Computed values

Within r²SCAN+rVV10, VSbP (space group P2, #3) is found to have an average volume per atom of 19.1 Å3/atom. Nb2Mn3Fe (space group P63/mmc) was studied in r²SCAN, where its ρ equals 8.11 g/cm^3, its energy of cohesion equals 4.56 eV atom⁻¹ and its DOS at E$_{F}$ equals 0.753 per eV per atom. Cu$_{2}$MnTiO$_{6}$ (space group P1, #1) was studied in r²SCAN+U, where its ρ equals 5.37 g/cm^3 and its formation energy with respect to competing phases equals 47 meV/atom. Within r²SCANh, PrY$_{3}$H$_{6}$ (space group P$\bar{3}$m1, #164) is found to have a ρ of 4.81 g/cm^3 and a formation energy with respect to competing phases of 10 meV/atom.